First-principles data

| Formula | Space group | System | Method | Result |
|---|---|---|---|---|
| orthorhombic GaLiNa<sub>2</sub>As<sub>2</sub> | Cmce, no. 64 | Sn-for-As substitution (site 1 of 2), 1 in 8 | DFT-PBE | substitution energy 1.6 eV |
| In2Al5Ga | Fmmm | - | DFT-PBE | density 4.583 g/cm³; mean distance to the nearest neighbour 2.901 Å; lattice constant a 6.016 Å; lattice constant b 8.028 Å; lattice constant c 13.03 Å; mean distance from Al to its 11 nearest neighbours 2.976 Å |